Calculations on Hg<sub>3</sub>BeS<sub>4</sub> [I-42m] with BSE on r2SCAN yield a Be K-edge XLD of 2.25 Mb and a BSE core-exciton binding energy of the first Be K-edge peak of -1.3 eV.